the reaction Al(CH2CHCH2)(C2H5)2* → Al(CH2CHCH2)(C2H5)* + C2H5* on Al-terminated Ni2Al3(10-11) / RPBE//rev-vdW-DF2 (remark: the barrier may be too low, as DFT didn't follow the whole path) / barrier height from the adsorbed reactant to the transition state: 0.33 eV / saddle-point energy with respect to the gaseous reactant: -0.66 eV
the reaction HCOOH* → CHOH* + O* on Ir(111) precovered with 1.9 (Cp) per nm², 1.61 nm² cell / RPBE//rev-vdW-DF2 (remark: the layer has a lower arrangement that the search missed; the reactant is unbound in this method, so this means little) / barrier height from the adsorbed reactant to the transition state: 0.99 eV
the reaction AlI3* → AlI2* + I* on Al/Sc-terminated Al3Sc(111) precovered with 2.5 acac per nm², 2.03 nm² cell, acac: acetylacetonate / rev-vdW-DF2 (remark: this method missed its lab check on clean surfaces' barriers; the layer rearranges into a higher form than its reference, and a lower one may exist; an adsorbed state may be short-lived) / barrier height from the adsorbed reactant to the transition state: 0.03 eV
the reaction Al(hfac)(CH3)* → Al(CH3)* + hfac* on Al/Cu-terminated η2-CuAl(001) (axes b < c < a), hfac: hexafluoroacetylacetonate / RPBE//rev-vdW-DF2 (remark: a lower path, on which other bonds change too, may exist) / barrier height from the adsorbed reactant to the transition state: 1.80 eV
reaction NiCp(NO)* → Ni(NO)* + (Cp)* on Ni(111) / RPBE//rev-vdW-DF2 (remark: only an estimate, as no saddle converged) / barrier height from the adsorbed reactant to the transition state: 1.37 eV / saddle-point energy with respect to the gaseous reactant: 0.81 eV
surface step Ru(acac)2(CO)2* → Ru(CH3C(O)CHC(CH2)O)(acac)(CO)2* + H* on a slab of Ru(0001) carrying 5.0 preadsorbed O atoms per nm², 1.59 nm² cell, acac: acetylacetonate / optB88-vdW//rev-vdW-DF2 (remark: the same calculation in rev-vdW-DF2 missed its lab check on clean surfaces' barriers) / barrier height from the adsorbed reactant to the transition state: 0.16 eV / ΔΔE_TS (covered − clean, each vs. gas phase): 0.34 eV
the reaction Co(acac)3* → Co(acac)2* + acac* on Co/Si-terminated CoSi2(110), acac: acetylacetonate / optB88-vdW//rev-vdW-DF2 (remark: the same calculation in rev-vdW-DF2 missed its lab check; DFT didn't follow the whole path) / barrier height from the adsorbed reactant to the transition state: 0.67 eV / saddle-point energy with respect to the gaseous reactant: -1.34 eV
reaction HF* → F* + H* on Si-terminated tetragonal MoSi2(112) precovered with 16.9 F per nm², surface cell area 1.24 nm² / r²SCAN+rVV10//rev-vdW-DF2 (remark: the same calculation in rev-vdW-DF2 missed its lab check on clean surfaces' barriers; the surface itself rearranges; the layer has a lower arrangement that the search missed; the barrier may be too high, as the path starts above the reactants' lowest state; the layer rearranges into a higher form than its reference, and a lower one may exist; may include a further rebuilding of the surface) / barrier height from the adsorbed reactant to the transition state: 0.92 eV
CH3CH2OH* decomposition to CH3CHOH* and H* on the (110) face of molybdenum carrying 2.3 acetylacetonate groups per square nanometer, 1.75 nm² cell, acac: acetylacetonate / r²SCAN+rVV10//rev-vdW-DF2 (remark: the same calculation in rev-vdW-DF2 missed its lab check on clean surfaces' barriers; the layer has a lower arrangement that the search missed) / barrier height from the adsorbed reactant to the transition state: 1.07 eV / reverse Ea relative to isolated adsorbed products: 1.36 eV
Si3H8* → SiH3SiHSiH3* + H* on Mo3Si(110), Si-terminated, 3.0 CO nm⁻² precoverage, surface cell area 1.35 nm² / r²SCAN+rVV10//rev-vdW-DF2 (remark: the same calculation in rev-vdW-DF2 missed its lab check on clean surfaces' barriers; it may split as it lands) / barrier height from the adsorbed reactant to the transition state: 0.43 eV
reaction Rh(acac)(cod)* → Rh(cyclo[CCH2CH2CHCHCH2CH2CH])(acac)* + H* on Rh(211) precovered with 7.3 CO per nm², 1.78 nm² cell, acac: acetylacetonate, cod: 1,5-cyclooctadiene / rev-vdW-DF2 (remark: this method missed its lab check on clean surfaces' barriers) / barrier height from the adsorbed reactant to the transition state: 0.79 eV / saddle-point energy with respect to the gaseous reactant: -1.25 eV / ΔΔE_TS (covered − clean, each vs. gas phase): 2.00 eV
surface dissociation step SiClI2* + * → SiI2* + Cl* on Si/Ti-terminated Ti5Si3(0001) / RPBE//rev-vdW-DF2 (remark: the program warned about an electronic state; an earlier saddle may be higher; further bonds break past the saddle) / barrier height from the adsorbed reactant to the transition state: 0.40 eV
the reaction Si2Cl6* → 2 SiCl3* on Si-terminated NiSi2(111) precovered with 7.8 Cl per nm², 1.15 nm² cell / RPBE//rev-vdW-DF2 (remark: only an estimate, as no saddle converged; the reactant is unbound in this method, so this means little) / barrier height from the adsorbed reactant to the transition state: 2.62 eV
reaction CpH* → (Cp)* + H* on Ni-terminated δ-Ni2Si(100) (axes b < a < c) precovered with 15.3 Si per nm², surface cell area 1.05 nm² / RPBE//rev-vdW-DF2 / barrier height from the adsorbed reactant to the transition state: 1.13 eV / saddle-point energy with respect to the gaseous reactant: 0.79 eV / ΔΔE_TS (covered − clean, each vs. gas phase): 0.60 eV
the reaction Ti(N(CH3)2)3Cp(NH)* → Ti(HN(CH3)2)(N(CH3)2)2CpN* on N/Ti-terminated TiN(100) / rev-vdW-DF2 (remark: this method missed its lab check; only an estimate, as no saddle converged; further bonds break past the saddle) / barrier height from the adsorbed reactant to the transition state: 1.07 eV
the reaction H2* → 2 H* on Si-terminated PtSi(011) (axes b < a < c) precovered with 5.1 CH3 per nm², 1.58 nm² cell / optB88-vdW//rev-vdW-DF2 (remark: the same calculation in rev-vdW-DF2 missed its lab check on clean surfaces' barriers) / barrier height from the adsorbed reactant to the transition state: 0.89 eV / reverse Ea relative to isolated adsorbed products: 0.66 eV / saddle-point energy with respect to the gaseous reactant: 0.82 eV / ΔΔE_TS (covered − clean, each vs. gas phase): 0.39 eV